two-layer ZrSSe on HfSe₂ heterostructure in the AbC BaC stacking, with Se-Zr-S sequence from the bottom in the top layer, sites lettered from the bottom, anions in capitals, strained to a common lattice | rev-vdW-DF2 (remark: not checked against measurements) | calculated band gap 0.38 eV
tetragonal (P42/nmc) HfO₂:Mg with Mg at a cation-site fraction of 6.25% and compensating V_O at an O-site fraction of 3.12%, clamped to the polar phase's (001) plane at -2% biaxial strain, in its own lowest orientation, one quasi-random Hf30Mg2O62 cell | PBEsol (remark: not checked against measurements; the tetragonal cell is distorted, and is tetragonal only on average) | calculated band gap (counting any defect levels) 4.22 eV
polar orthorhombic (Pca21) Hf0.5Zr0.5O2 with Gd on 12.5% of the cation sites and compensating vacancies on 3.12% of the O sites, clamped to the polar phase's (111) plane at 0% biaxial strain, in its own lowest orientation, one quasi-random Hf14Zr14Gd4O62 cell | LDA (remark: not checked against measurements; 4f levels left out) | calculated band gap (counting any defect levels) 3.71 eV
wurtzite GaN with Be on 8.33% of the cation sites and Hf on 8.33% of the cation sites, stress-free, one quasi-random Ga40Be4Hf4N48 cell, lowest unconstrained path found for polarization reversal in 48 formula units | HSE06 on r²SCAN+rVV10 geometries | calculated band gap (at the transition state) 2.98 eV
lanthanum and molybdenum co-doped tetragonal-phase ZrO₂ (P42/nmc), at 12.5% and 6.25% of cation sites, respectively, stress-free, one quasi-random Zr26La4Mo2O64 cell | r2SCAN (remark: not checked against measurements; the tetragonal cell is distorted, and is tetragonal only on average) | calculated band gap (counting any defect levels) 2.71 eV
P42/nmc tetragonal modification of Hf₀.₅Zr₀.₅O₂, clamped to the polar phase's (011) plane at +1% biaxial strain, in its own lowest orientation, one quasi-random Hf16Zr16O64 cell | HSE06 on r²SCAN+rVV10 geometries (remark: not checked against measurements) | calculated band gap 5.99 eV
a bilayer of α-In2Se3-type Al2Te3 (fourfold side down) on α-In2Se3-type Al2Te3 (fourfold side up) in AcBbA BaAcB stacking, sites lettered from the bottom, anions in capitals | rev-vdW-DF2 (remark: not checked against measurements) | calculated band gap 0.75 eV
zinc blende Zn0.67Mg0.33O with Na on 8.33% of the cation sites and compensating vacancies on 4.17% of the O sites, stress-free, one quasi-random Zn28Mg16Na4O46 cell | r²SCAN+rVV10 (remark: the same calculation in HSE06 missed its lab check) | calculated band gap (counting any defect levels) 1.58 eV
perovskite BaZrO3 with 1 Ga for Zr and 1 interstitial H in 8 formula units, lowest arrangement found, stress-free, space group P1 | PBEsol (remark: not checked against measurements; its symmetry isn't settled) | calculated band gap 3.20 eV
m-ZrO₂ (space group P21/c) with substitutional V at 12.5% of cation sites and N at 6.25% of anion sites, stress-free, one quasi-random Zr28V4O60N4 cell | HSE06 on r²SCAN+rVV10 geometries (remark: not checked against measurements) | calculated band gap (counting any defect levels) 3.67 eV
bilayer of BiTeI (Te-Bi-I from the bottom) in AbC AbC stacking, sites lettered from the bottom, anions in capitals | optB86b-vdW (remark: not checked against measurements) | calculated band gap 1.21 eV
layered hexagonal AlN co-doped with 12.5 cat% In and 12.5 cat% Gd, held flat, stress-free, one quasi-random Al36In6Gd6N48 cell | r2SCAN (remark: the same calculation in HSE06 missed its lab check; 4f levels left out) | calculated band gap (counting any defect levels) 2.29 eV
periodic (111) heterostructure of alternating BaTiO₃ and BaZrO₃ perovskite layers, 2 and 2 cation planes in turn, stress-free, space group Cm | DD-PBE0 on r²SCAN+rVV10 geometries (remark: not checked against measurements) | calculated band gap 3.92 eV
tetragonal (P42/nmc) HfO₂:Eu with Eu at a cation-site fraction of 18.8% and compensating V_O at an O-site fraction of 4.69%, stress-free, one quasi-random Hf26Eu6O61 cell | HSE06 (remark: not checked against measurements; the tetragonal cell is distorted, and is tetragonal only on average; nearer to cubic than to tetragonal; 4f levels left out) | calculated band gap (counting any defect levels) 5.75 eV
bilayer of GaSe-type Ga2SSe (S-Ga-Ga-Se from the bottom) on PtSe2 in AbC BaaB stacking, sites lettered from the bottom, anions in capitals, strained to a common lattice | rev-vdW-DF2 with spin-orbit coupling (remark: not checked against measurements) | calculated band gap 1.11 eV
zinc blende AlN with Mg on 12.5% of the cation sites and W on 4.17% of the cation sites, stress-free, one quasi-random Al40Mg6W2N48 cell | HSE06 on r²SCAN+rVV10 geometries (remark: this method missed its lab check) | calculated band gap (counting any defect levels) 2.11 eV
Sr-doped antipolar orthorhombic Pbca ZrO₂ with 6.25% Sr on the cation sites and 3.12% charge-compensating O vacancies on the O sites, clamped to the polar phase's (001) plane at -2% biaxial strain, in its own lowest orientation, one quasi-random Zr30Sr2O62 cell | HSE06 on r²SCAN+rVV10 geometries (remark: not checked against measurements) | calculated band gap (counting any defect levels) 5.34 eV
Pca2₁ ZrO₂ with 6.25% Ga on cation sites, compensated by vacancies on 1.56% of O sites, (111) film at +1% biaxial strain, one quasi-random Zr30Ga2O63 cell, lowest unconstrained path found for polarization reversal in 32 formula units | HSE06 on r²SCAN+rVV10 geometries | calculated band gap (at the transition state) 5.02 eV
wurtzite Zn0.67Mg0.33O with uncompensated vacancies on 4.17% of the O sites, stress-free, one quasi-random Zn32Mg16O46 cell, uniform polarization reversal through the layered hexagonal structure | HSE06 on r²SCAN+rVV10 geometries | calculated band gap (at the transition state) 2.54 eV
rock salt Al0.67Sc0.33N with P on 4.17% of the anion sites, stress-free, one quasi-random Al32Sc16P2N46 cell | r2SCAN (remark: the same calculation in HSE06 missed its lab check) | calculated band gap (counting any defect levels) 1.33 eV
La-doped antipolar orthorhombic Pbca ZrO₂ with 6.25% La on the cation sites and 1.56% charge-compensating O vacancies on the O sites, clamped to the polar phase's (111) plane at +2% biaxial strain, in its own lowest orientation, one quasi-random Zr30La2O63 cell | HSE06 on r²SCAN+rVV10 geometries (remark: not checked against measurements) | calculated band gap (counting any defect levels) 5.27 eV
Pca2₁ ZrO₂ with 6.25% Nd on cation sites, compensated by vacancies on 1.56% of O sites, (111) film at 0% biaxial strain, one quasi-random Zr30Nd2O63 cell, uniform polarization reversal with oxygen crossing the cation planes, through Pbcm | HSE06 on r²SCAN+rVV10 geometries (remark: 4f levels left out) | calculated band gap (at the transition state) 4.81 eV
polar orthorhombic (Pca21) HfO₂ with Mg on 6.25% of the cation sites and Mo on 6.25% of the cation sites, stress-free, one quasi-random Hf28Mg2Mo2O64 cell | LDA (remark: not checked against measurements) | calculated band gap (counting any defect levels) 1.85 eV
monoclinic (P21/c) Hf0.25Zr0.75O2 with Ge on 3.12% of the cation sites, stress-free, one quasi-random Zr24Hf7GeO64 cell | HSE06 on r²SCAN+rVV10 geometries (remark: not checked against measurements) | calculated band gap (counting any defect levels) 5.18 eV